With r2SCAN+rVV10, we obtain for InSiS3 in P-31m a volume of 21.8 Å³/atom.

With hybrid DFT (HSE06), we obtain for Bi3AlO6 in Cmc2_1 a volume of 15.5 Å³/atom.

Calculations on K5Na3Ta3Nb5O24 in P1 with hybrid DFT (HSE06) yield a calculated least direct gap of 3.56 eV and a calculated band gap with spin-orbit coupling of 3.54 eV.

Calculations on BaSb2O6 (barium antimonate) in P-31m (ion: Cu, by: interstitial, directions: 1) with r2SCAN (on a learned potential's structures, which DFT didn't relax again where its forces were small, with any size correction from that potential's own relaxations) yield a migration barrier for interstitial Cu along the easiest path of 0.598 eV.

Calculations on Pb3FeSn12Te16 in R3m with r2SCAN+rVV10 yield a volume of 31.6 Å³/atom.

With DFT (r2SCAN), we obtain for La2N2S in C2/c a shear modulus of 55 GPa and a Young's modulus of 137 GPa.

With r2SCAN+rVV10, we obtain for the (001) surface of BiCuTe2 in Pnma a surface energy of 0.28 J/m2.

With hybrid DFT (HSE06), we obtain for AgCuZnSiTe4 in I-4 a calculated band gap of 1.01 eV.

With HSE06, as a correction to r2SCAN, we obtain for the (10-14) TlBO3 surface in R-3c an electron affinity by HSE06 of 5.66 eV and an ionisation energy by HSE06 of 7.96 eV.

Calculations on the (101) surface of Au2SnTeS2 in Imm2 with r2SCAN+rVV10 (remark: perhaps lowered by a distortion) yield a surface energy of 0.34 J/m2.

With hybrid DFT (HSE06), we obtain for Gd7YMo12O48 in Cm a calculated band gap with spin-orbit coupling of 5.05 eV.

With r2SCAN+rVV10, we obtain for the (10-10) surface of LaZrTa3O11 in P6322 a semilocal ionisation energy of 7.83 eV and a semilocal electron affinity of 3.60 eV.